Compound	Space group	System	Functional	Remark	Result
ordered Hf₀.₅Zr₀.₅O₂	Pc, no. 7	Y_{Zr}-v_{O}, O site, CN = 1 Hf + 2 Zr, ⟨d⟩ = 2.11 Å, M = 0 μB (q = +1) and 1 μB (q = 0)	HSE	the host also self-traps holes; such barriers missed their lab check, and real ones can be far lower	classical hole capture barrier at charge 0 from the configuration coordinate diagram 2.00 eV; Marcus hole-capture barrier, q = 0 1.58 eV
palladium adatom on aluminum (111)	-	-	RPBE	the same calculation in r2SCAN+rVV10 missed its lab check on barriers	lowest hopping diffusion barrier 0.069 eV
hydroxylated (001) face of anatase-phase TiO₂ bearing 4.7 terminal OH groups per square nanometer	-	C atom (in C5H9N2, which has no bond to the surface; bonded to H, C and N; one of 2 alike) of reacted 1,3-dimethylimidazol-2-ylidene (turned into C5H9N2 (with H from the slab, with no bond to the surface)), adsorbate coverage of 0.78 per nm²	r²SCAN ΔSCF on r²SCAN+rVV10 geometries	not checked against measurements; the real surface's full reconstruction is left out; other products may be lower	core-level C 1s binding-energy shift (relative to C bonded to H, C and N in gaseous IMe) 1.53 eV; initial-state part of the C 1s shift (relative to C bonded to H, C and N in gaseous IMe) 2.50 eV; final-state (screening) part of the C 1s shift (relative to C bonded to H, C and N in gaseous IMe) -0.97 eV
TiN(111), with a full layer of NH in the places of the next N	-	reaction N-TiF3* + NH3 → N-TiF2(NH2)* + HF (co-reactant's ligand exchange; following N-H* + TiF4 → N-TiF3* + HF; the grafted Ti is bonded to one N of the surface), 0.93 nm² cell	RPBE//r²SCAN+rVV10	not checked against measurements	E_ads before reaction (negative = bound) 0.13 eV; reaction energy ΔE, separated reactants → separated products 1.39 eV; energy of reaction from isolated reactants to adsorbed products, before any product desorbs 1.02 eV; desorption energy of the gaseous product 0.37 eV
PF₃-precovered Mo(110) (3.6 PF₃ per nm²) with adsorbed CH₃CH(CH₃)OH	-	1.12 nm² of surface per periodic cell	r²SCAN+rVV10//rev-vdW-DF2	the same calculation in rev-vdW-DF2 missed its lab check on clean surfaces	surface binding energy of the adsorbate, Eb (negative if bound) -1.47 eV; E_ads − E_ads(clean surface), positive if weaker -0.27 eV
tetragonal barium titanate	P4mm, no. 99	point defect Mn_{Ti}	DD-RSH-CAM	the perfect host is probably unstable at 0 K; less sure for a partly filled d or f shell; a charge may not be stable; this method missed its lab check	donor level (+1/0) above Ev 0.98 eV; donor level (+1/0) below Ec 3.34 eV; acceptor level (0/-1) above Ev 1.21 eV; acceptor level (0/-1) below Ec 3.10 eV
fluorinated (1̄11) surface of monoclinic HfO₂ with 18.3 F atoms per nm²	-	surface O atom (bonded to 3 Hf; 4.7 Å below the adsorbate-free surface's top heavy atom; one of 2 alike) beside intact adsorbed MgCp2, adsorbate coverage of 0.76 per nm²	r²SCAN+rVV10	the surface is metastable, as it has a lower form; partly dissociated, with a bond stretched by over 18%; a bond of the surface opens	minimum bond distance r_min(O–Hf) 2.04 Å; max. O-Hf bond distance 2.09 Å
4H-silicon carbide	-	Sc_{Si}-v_{C}, 4H polytype, charge 0, spin 1/2, on the hexagonal site of C and the quasi-cubic site of Si, about Cs symmetry, nucleus: Si with 4 C at 1.88 to 1.89 Å, 3.01 Å from the atom with the most spin, mean of 2 alike	r²SCAN on HSE06 geometries	-	local spin population from Voronoi analysis 0.012 electrons